Crystal; Symmetry; Case; Theory; Calculated bandgap [eV]; experiment
MgScPt; Cmcm, no. 63; -1.5% biaxial strain in the (001) plane; HSE06 hybrid DFT; 0.00; -
GaB4As3Sb2; R3m, no. 160; -; r2SCAN meta-GGA; 0.00; -
SrAl2S4; Cccm, no. 66; on the lattice of SrAl2Se4; HSE06 hybrid DFT; 4.42; -
ZnSiN2; R-3m, no. 166; +0.5% uniaxial strain along [11-20]; DSH; 3.95; -
CaZrN2; R-3m, no. 166; +0.5% biaxial strain in the (0001) plane; LDA (VWN); 0.41; -
NaCl-type BaO; -; at 4 GPa; HSE06 hybrid DFT; 3.18; BaO (rocksalt, Fm-3m) at ambient pressure: band gap = 4.0 eV
BeMg3Te4; Cm, no. 8; -0.5% uniaxial strain along [010]; HSE06 hybrid DFT; 3.10; -
TaRhSn; F-43m, no. 216; -; HSE06 hybrid DFT; 1.63; -
TiVWCo; Imm2, no. 44; -; r2SCAN+rVV10; 0.00; -
V2Pd8NiRu; C2/m, no. 12; +2.4% uniaxial strain along [010]; HSE06 hybrid DFT; 0.00; -
MgCd2Sn2Te5; I-4m2, no. 119; -; HSE06 hybrid DFT; 0.58; -
LaHBrI; R3m, no. 160; at 1 GPa; r2SCAN0; 5.39; -